Computed values

formula, system, method, remark, decadic logarithm of the uptake rate ratio r(Ru(0001))/r(Ta2O5) at 150 °C, decadic logarithm of the uptake rate ratio r(Ru(0001))/r(Ta2O5) at 250 °C
bare Ru(0001) vs. a-Ta2O5 (4.7 OH/nm²), "initial uptake of bis(ethylcyclopentadienyl)ruthenium after the inhibitor butylphosphonic acid (100 Pa; a layer with a one-molecule gap in each cell wherever it stays), precursor at 10 Pa", transition-state theory on optB88-vdW//r2SCAN+rVV10 (no better than guessing on published processes), "r2SCAN+rVV10 missed its lab check on sticking probabilities; first steps on ideal surfaces, not a film's selectivity; one patch of a glass that a learned potential made; the slab has a lower form; this approach missed its lab check on selectivity; uptake on Ru(0001) is rough; uptake on Ta2O5 is rough", 0.5, -0.6